Computed values

Calculations on cubic Sn$_6$SiS$_4$O$_4$ (No. 216) with rVV10 yield a maximum zone-centre vibrational frequency of the computational cell of 734.2 cm^-1.

Calculations on monoclinic InCdBiBr$_2$Cl$_4$ (No. 5) with HSE06 yield a maximum zone-centre vibrational frequency of the computational cell of 226.4 cm^-1 and an enthalpy of mixing ΔH$_{mix}$ from the P312 end members InCdBiCl$_6$ and InCdBiBr$_6$ of 0.921 meV per atom.

Calculations on Mg4Se3Te (Cm) with r2SCAN yield a maximum zone-centre vibrational frequency of the computational cell of 308.9 cm^-1.

Calculations on orthorhombic Pd$_2$Ag$_2$Ga (No. 69) with PET-OMAD-S (machine-learned potential) yield a maximum zone-centre vibrational frequency of the computational cell of 229.0 cm^-1.

With PBEsol, we obtain for monoclinic La$_2$LuScO$_6$ (No. 14) a maximum zone-centre vibrational frequency of the computational cell of 639.6 cm^-1 and an enthalpy of mixing ΔH$_{mix}$ from the Pnma end members LaLuO$_3$ and LaScO$_3$ of 6.044 meV per atom.

Calculations on monoclinic Lu$_2$BiSbO$_8$ (No. 5) with revPBE0+SOC yield a maximum zone-centre vibrational frequency of the computational cell of 719.8 cm^-1.

Calculations on triclinic ordered Si$_{1.5}$Ge$_{0.5}$N$_2$O (No. 1) with PBEsol yield a maximum zone-centre vibrational frequency of the computational cell of 982.1 cm^-1 and an enthalpy of mixing ΔH$_{mix}$ from the Cc end members Ge$_2$N$_2$O and Si$_2$N$_2$O of 4.942 meV per atom.

With PBEsol, we obtain for rhombohedral Ga$_3$PO$_7$ (No. 160) a maximum zone-centre vibrational frequency of the computational cell of 1108 cm^-1.